Calculated properties

AuTe2Cl (Cmcm) was studied in GGA-PBE, where its longest distance from Cl to its first shell of neighbours equals 3.661 Å. tin tetrachloride (SnCl4) (P2/c) (+1.6% biaxial strain in the (001) plane) was studied in r2SCAN+D3(BJ), where its longest distance from Cl to its first shell of neighbours equals 2.601 Å and its strain normal to the (001) plane equals -0.706 %. BiCuSeCl2 (Cmcm) was studied in r2SCAN+D3(BJ), where its longest distance from Cl to its first shell of neighbours equals 2.841 Å. FeZnAsCl (Cm) (+1.2% biaxial strain in the (001) plane) was studied in PBE+D3(BJ), where its longest distance from Cl to its first shell of neighbours equals 2.752 Å and its strain normal to the (001) plane equals -1.624 %. VBrCl (Cm) (at 0.5 GPa) was studied in PBE+D3(BJ), where its longest distance from Cl to its first shell of neighbours equals 2.474 Å and its change in volume equals -2.042 %. Within GGA-PBEsol, Cu4ClI3 (Cm) (at 0.5 GPa) is found to have a longest distance from Cl to its first shell of neighbours of 2.400 Å and a change in volume of -1.001 %. gallium dichloride (GaCl2) (Pnna) (-1.5% biaxial strain in the (001) plane) was studied in GGA-PBEsol, where its longest distance from Cl to its first shell of neighbours equals 2.192 Å and its strain normal to the (001) plane equals 1.028 %. manganese(II) chloride (MnCl2) (C2/m) (-1% uniaxial strain along [100]) was studied in rev-vdW-DF2, where its longest distance from Cl to its first shell of neighbours equals 2.524 Å and its mean transverse strain equals 0.278 %. Within GGA-PBEsol, Ga2AsCl (Pmn21) (+1% biaxial strain in the (001) plane) is found to have a longest distance from Cl to its first shell of neighbours of 2.576 Å and a strain normal to the (001) plane of -0.955 %. ferrous chloride (FeCl2) (C2/m) (+1.5% uniaxial strain along [010]) was studied in rev-vdW-DF2 (remark: not the ground state), where its longest distance from Cl to its first shell of neighbours equals 2.458 Å. Within r2SCAN+D3(BJ), vanadium(III) oxychloride (VOCl) (Pmmn) (-1.6% biaxial strain in the (001) plane) is found to have a longest distance from Cl to its first shell of neighbours of 2.360 Å and a strain normal to the (001) plane of 1.681 %. PtZrAs2Cl2 (P2/m) (at 4.5 GPa) was studied in r2SCAN+D3(BJ), where its longest distance from Cl to its first shell of neighbours equals 2.528 Å and its change in volume equals -7.819 %. Within GGA-PBEsol, K2S2O4ClF (Pm) (-3% uniaxial strain along [100]) is found to have a longest distance from Cl to its first shell of neighbours of 2.530 Å and a mean transverse strain of 0.773 %. TaYBr7Cl (P1) was studied in PBE+D3(BJ), where its longest distance from Cl to its first shell of neighbours equals 2.405 Å. LuYCl6 (C2) (-1% uniaxial strain along [100]) was studied in PBE+D3(BJ), where its longest distance from Cl to its first shell of neighbours equals 2.642 Å and its mean transverse strain equals 0.322 %. Within GGA-PBEsol, PbTlCl2Br (Pmma) (at 1.5 GPa) is found to have a longest distance from Cl to its first shell of neighbours of 3.129 Å and a change in volume of -7.699 %.